DFT results

O-deficient site (V_O) with 2 H added, close to the a-Al2O3/a-InGaZnO4 interface (1.6 Å into the amorphous InGaZnO4 from interface 2) was studied in r²SCAN (remark: one site in one model; one charge is only metastable; the passivant doesn't stay bonded at the defect; the same calculation in HSE06 missed its lab check), where its (+2/+1) charge transition level above the VBM of amorphous InGaZnO4 equals 3.57 eV.

Within r²SCAN, Sr3Tl5 (Cmcm, No. 63) (r2SCAN structure, axes b < a < c) is found to have a Sharvin conductance per unit area through the (001) plane of 0.271 ×10¹⁵ S/m², a Sharvin conductance per unit area through the (100) plane of 0.226 ×10¹⁵ S/m², a Sharvin conductance per unit area through the (010) plane of 0.221 ×10¹⁵ S/m², a Sharvin conductance per unit area through the (110) plane of 0.238 ×10¹⁵ S/m², a Sharvin conductance per unit area through the (101) plane of 0.250 ×10¹⁵ S/m² and a Sharvin conductance per unit area through the (011) plane of 0.253 ×10¹⁵ S/m².

the gas-phase dissociative ionization e⁻ + Ni(OMe) → Ni⁺ + OCH3 + 2 e⁻ was studied in PBE0-D3(BJ)//ωB97X-D3(BJ) (remark: not checked against measurements; the double hybrid and the other functionals disagree), where its reaction threshold energy from thermochemistry at 0 K equals 10.39 eV.

Within one-shot HSE06 on r²SCAN+rVV10 orbitals and geometries, an antipolar o-HfO2 (100) film (Pbca, freestanding, 6 cation layers thick) (indexed on a 10.0 × 5.2 × 5.0 Å cell, with 1 × (O replaced by NH) on each face per 26 Å² cell) (remark: this method missed its lab check; sensitive to the arrangement of H; the k-mesh can miss a band edge) is found to have an IE from the bulk valence band edge (two-face mean) of 7.88 eV.